Calculated properties

Formula & Space group & Case & Theory & Result \\
\hline
Sr2PdIn & R3m & - & r2SCAN+rVV10 & monolayer thickness t (top to bottom atomic plane) 3.90 Å; monolayer strain on release from the crystal 0.8 %; d$_{interlayer}$ (bulk) 7.80 Å; shortest interatomic distance between layers 4.59 Å \\
monoclinic nickel diphosphide & - & (20-1)-oriented surface, P termination above Ni & r²SCAN & computed surface gap 0.00 eV \\